Simulation summary

| crystal | case | functional | remark | initial-state O 1s core-level binding energy shift relative to the O average in the defect-free film [eV] | initial-state contribution to the O 1s binding energy shift, referenced to the same atom with no defect present [eV] |
|---|---|---|---|---|---|
| low-density a-InGaZnO₄ (ρ = 4.75 g/cm³) | O atom (bonded to 3 In and 1 Ga; 2.74 Å from the defect) at an O vacancy holding two H (charge +2; as one H on metal and a hydroxyl; the missing O was bonded to 2 In, 1 Ga and 1 Zn; nearest metals Ga at 1.9 Å, In at 2.2 Å, In at 2.6 Å, Zn at 2.6 Å and Zn at 3.5 Å) | r²SCAN | not checked against measurements; a learned potential made the glass; without the cell's charged background, about 0.2 eV higher per unit of positive charge; with the core hole its sign may differ | 1.44 | 0.85 |